{"compound": "Pt", "space_group": "Fm-3m", "system": "free-standing 0.68 nm thick (111) film, 3 atomic layers, 300 K, current along [1-21]", "method": "PBEsol + non-self-consistent spin-orbit coupling", "remark": "not checked against measurements", "G_ball/W [G₀/nm]": 13.7, "Sharvin conductance per unit area [×10¹⁵ S/m²]": 1.56, "(G_bal/A)/(G_bal/A)_bulk": 0.882, "σ/σ_bulk (same constant τ)": 0.879}
{"compound": "ZrCo3B2", "space_group": "P6/mmm, hexagonal", "method": "r2SCAN + SOC", "remark": "not checked against measurements; the lattice has imaginary phonons at 295 K in one or more functionals", "ballistic conductance per unit area across the (0001) plane [×10¹⁵ S/m²]": 1.11, "ballistic conductance per unit area across the (10-10) plane [×10¹⁵ S/m²]": 0.411, "ballistic conductance per unit area across the (11-20) plane [×10¹⁵ S/m²]": 0.406, "ballistic conductance per unit area across the (10-11) plane [×10¹⁵ S/m²]": 0.958, "mean ballistic G/A, averaged over all planes [×10¹⁵ S/m²]": 0.714}
{"compound": "NbPS", "space_group": "Immm, orthorhombic", "system": "r2SCAN-optimized geometry with lattice parameters a < b < c", "method": "r2SCAN + SOC + Boltzmann transport with a constant mean free path", "remark": "not checked against measurements", "transverse orbital magnetoresistance ratio averaged over three axes for field times mean free path of 100 T nm [%]": 1.2, "transverse orbital magnetoresistance ratio averaged over three axes for field times mean free path of 1000 T nm [%]": 45, "orbital Δρ/ρ (B ∥ I, three-axis average, Bℓ = 100 T nm) [%]": 0.33, "orbital Δρ/ρ (B ∥ I, three-axis average, Bℓ = 1000 T nm) [%]": 9.9}
{"compound": "polar orthorhombic (Pca21) ZrO2 with Er on 6.25% of the cation sites and compensating vacancies on 1.56% of the O sites", "system": "stress-free, one quasi-random Zr30Er2O63 cell, lowest unconstrained path found for polarization reversal in 32 formula units", "method": "DFT (LDA)", "remark": "not checked against measurements", "ferroelectric switching barrier [meV per formula unit]": 22.1}
{"compound": "adlayer of NH2 on the Si termination of TaSi2(10-12)", "system": "in-plane cell area 1.53 nm²", "method": "RPBE//rev-vdW-DF2", "remark": "not checked against measurements; the surface itself rearranges; lies above a mixture of thinner and denser layers in rev-vdW-DF2; may be far too high, as forms that rebuild the surface were set aside", "mean formation energy per adsorbate at 14.4 per nm², against NH3(g) and H2(g) [eV]": 0.22}
{"compound": "alpha-Al2O3", "space_group": "R-3c", "system": "vacancy of O next to a vacancy of O, charge -1, spin 1/2, about Ci symmetry, nucleus: O with 4 Al at 1.85 to 2.01 Å, 3.2 Å from the atom with the most spin, mean of 2 alike", "method": "DD-PBE0 on HSE06 geometries", "¹⁷O A_iso [MHz]": -30.4, "uniaxial hyperfine constant b of the oxygen-17 nucleus (A∥ = a + 2b) [MHz]": -3.36, "¹⁷O quadrupole coupling constant [MHz]": 2.49, "net spin within the atom's Voronoi cell [electrons]": 0.029}
{"compound": "gas-phase ion-pair formation e⁻ + Ru(allyl)2(cod) → Ru(allyl)2⁻ + cod⁺ + e⁻", "system": "cod: 1,5-cyclooctadiene", "method": "r2SCAN-D4//ωB97X-D3(BJ)", "remark": "not checked against measurements", "thermodynamic energy threshold E_thr at 0 K [eV]": 9.51}
{"compound": "W replacing Si at the (103)[010] STGB in C11b WSi2", "system": "boundary-plane supercell of 1.00 nm² containing one antisite atom", "method": "DFT (r2SCAN)", "remark": "not checked against measurements", "antisite-induced change in the ideal work of separation, per antisite atom, in the Rice-Wang model (negative if cohesion is weakened), antisite atom at the lowest-energy site on either fracture surface [eV]": -0.81, "work-of-separation change per unit area with the antisite atom at its lowest-energy site on either fracture surface [J/m2]": -0.13, "free-surface segregation energy of an antisite atom from a substitutional site in bulk WSi2 to its most stable site on either fracture surface (negative if bound) [eV]": -2.77}
{"compound": "single gas-phase pair of neutral Mg and K atoms", "system": "lowest-energy state found, μ > 0 for K(δ+) polarity", "method": "scalar-relativistic r2SCAN", "electric dipole moment at an internuclear distance of 1.5 Å [D]": 5.72, "electric dipole moment at an internuclear distance of 1.6 Å [D]": 5.87, "electric dipole moment at an internuclear distance of 1.8 Å [D]": 6.11, "electric dipole moment at an internuclear distance of 2 Å [D]": 6.22, "electric dipole moment at an internuclear distance of 2.2 Å [D]": 6.26, "electric dipole moment at an internuclear distance of 2.4 Å [D]": 6.31}
{"compound": "fcc Cu(111) with a single N adatom per supercell", "system": "A = 89 Å² per surface cell", "method": "PBEsol + Boltzmann transport", "remark": "the same calculation in r2SCAN missed its lab check", "fraction of drift momentum lost in surface scattering, 1 - p (0 if specular)": 0.550, "(ρ_film − ρ0)·t/2 for a thick film with two identical surfaces [μΩ cm nm]": 6.35, "diffuse-scattering cross-section of a single defect [Å²]": 30.9, "resistivity-thickness product increment from surface defects, per unit areal density (1 nm⁻²), referenced to the clean surface [μΩ cm nm]": 3.57}
{"compound": "SiH3OH* → SiH2OH* + H* on Mo(110)", "method": "RPBE//rev-vdW-DF2", "remark": "not checked against measurements", "ΔrE for separately adsorbed species [eV]": -0.35}
{"compound": "single gas-phase pair of neutral C and Rb atoms", "system": "zero of energy at infinitely separated atoms, lowest electronic state obtained", "method": "scalar-relativistic CCSD(T)", "remark": "not checked against measurements", "pair potential V(r) at r = 1.5 Å [eV]": 5.331, "pair potential V(r) at r = 1.6 Å [eV]": 3.601, "pair potential V(r) at r = 1.8 Å [eV]": 1.500, "pair potential V(r) at r = 2 Å [eV]": -0.230, "pair potential V(r) at r = 2.2 Å [eV]": -1.331}
{"compound": "Ta", "space_group": "Im-3m", "system": "r2SCAN structure", "method": "r2SCAN + Boltzmann transport with a constant relaxation time", "remark": "this method missed its lab check on Hall coefficients for a constant mean free path", "ordinary low-field Hall coefficient RH at 295 K (negative for electrons) [×10⁻¹⁰ m³/C]": 0.768}
{"compound": "β-Si3N4(0001) with 6.0 NH2/nm² and 6.0 NH/nm²", "system": "band of the N-H stretch of hydrogen-bonded NH2 bonded to Hf and Si (one mode per cell) at the reacting site after the step N-HfCl3* + NH3 → N-HfCl2(NH2)* + HCl (earlier: HfCl4 binds at N-H and loses Cl as HCl), in-plane cell area of 1.5 nm²", "method": "r2SCAN+rVV10", "remark": "such values missed their lab check in r2SCAN+rVV10; the product may have lower forms", "harmonic frequency ω [1/cm]": 3194, "harmonic vibrational frequency upon H-to-D isotopic substitution [1/cm]": 2321}
{"compound": "transition state (TS) for gas-phase formation of Al(OSi(NH2)3)(CH3)2 and CH4 from Al(CH3)3 and Si(OH)(NH2)3", "system": "singlet path; second reactant: a molecular model of a silanol on nitride; surface modeled: silicon nitride", "method": "ωB97X-D3(BJ)", "d(Al–C) of the breaking bond [Å]": 2.12, "Mayer bond order of the scissile aluminum–carbon bond": 0.69, "d(H–O) of the breaking bond [Å]": 1.16, "Mayer bond order of the scissile hydrogen–oxygen bond": 0.47, "forming Al–O bond length [Å]": 1.88, "Mayer bond order of the incipient Al···O bond": 0.59}
{"compound": "a-SiO2 with a surface OH coverage of 4.1 per nm²", "system": "reaction [C11H19O2]* + Mo(CO)6 → [C11H19O2]Mo(CO)5* + CO at a full inhibitor layer of 2,2,6,6-tetramethyl-3,5-heptanedione (enol) (bound by Hthd + OH* → C11H19O2* + H2O; 1.4 per nm²), 1.45 nm² periodic slab, gas held at 10 Pa", "method": "transition-state theory on r2SCAN+rVV10", "remark": "not checked against measurements; an unconfirmed saddle; one patch of a glass that a learned potential made; the reference layer relaxed to a lower form; the slab has a lower form; with estimated vibrations", "log10(r_net / s⁻¹) per site at 150 °C, competing reactions neglected": -19.0, "log10(r_net / s⁻¹) per site at 250 °C, competing reactions neglected": -15.5, "log10(r_net / s⁻¹) per site at 350 °C, competing reactions neglected": -13.0}
{"compound": "amorphous In2O3 (a-In2O3)", "system": "O atom (bonded to 4 In; 2.99 Å from the defect) at interstitial H (charge -1; as H on metal; nearest metals In at 1.9 Å, In at 2.0 Å, In at 2.8 Å, In at 2.8 Å and In at 3.3 Å)", "method": "LAK on r2SCAN geometries", "remark": "such values missed their lab check; a learned potential made the glass; usually not the lowest form at this charge", "¹⁷O quadrupole coupling constant (C_Q) [MHz]": 1.23}
{"compound": "gas-phase reaction NHCHCHNH → NHCHCN + H2", "method": "ωB97M(2)//PBE0-D3(BJ)", "remark": "not checked against measurements", "reaction enthalpy at 298 K [kJ mol⁻¹]": 67.3}
{"compound": "elementary step cyclo[C(CHCH2)CHCHCHCH]* + O* -> cyclo[C(CHCH)CHCHCHCH]* + OH* on the Ir(111) surface", "method": "optB88-vdW//rev-vdW-DF2", "remark": "not checked against measurements", "ΔrE for separately adsorbed species [eV]": 0.40}
{"compound": "the gas-phase dissociative electron attachment e⁻ + SiMe2(NH2) → SiMe2 + NH2⁻", "method": "r2SCAN-D4//ωB97X-D3(BJ)", "remark": "not checked against measurements", "thermodynamic energy threshold E_thr at 0 K [eV]": 3.05}
{"compound": "P42/nmc-phase ZrO2 with 6.25% La and 6.25% Y cation substitution, compensated by vacancies on 3.12% of the O sites", "system": "zero stress, one Zr28La2Y2O62 special quasirandom structure (SQS)", "method": "DFT (r2SCAN)", "remark": "the same calculation in r2SCAN+rVV10 missed its lab check; the polar phase is strongly distorted", "ΔE relative to the polar Pca2_1 phase [meV per formula unit]": -25.2}
{"compound": "gaseous OsBr", "system": "name: osmium monobromide", "method": "ωB97M-V without VV10//ωB97X-D3(BJ)", "total dipole moment [D]": 2.85}
{"compound": "gas-phase electron-impact dissociative ionization e + InCl(AsH3) → In(AsH3)⁺ + Cl + 2e", "method": "CCSD(T)//ωB97X-D3(BJ)", "remark": "not checked against measurements", "thermodynamic energy threshold E_thr at 0 K [eV]": 9.70}
{"compound": "P-doped amorphous SiO2 (PSG) with eight Si atoms for every P atom (simulation cell Si32P4O74)", "system": "reaction P=O + H2O → P(OH)-OH of one molecule with one P=O bond, for a typical P=O bond of 1.45 Å, d(P–O) = 1.45, 1.55, 1.55, 1.59 Å at the attacked P, doubly bonded O coordinated to 1 P", "method": "r2SCAN on r2SCAN+rVV10 geometries", "remark": "barely checked against measurements; the glass is a bond-switching model; probably about 0.2 eV too low, to judge by coupled cluster on molecules", "barrier height ΔE‡ relative to the infinitely separated molecule and glass [eV]": 1.24, "ΔE‡ relative to the molecule's lowest minimum beside the bond [eV]": 1.62}